- KNa2GaH6 (No. 225): LDA (remark: doubtful: it includes the strain energy of another functional's geometry) ΔH_mix relative to K3GaH6 (Fm-3m) and Na3GaH6 (Fm-3m) 123.3 meV/atom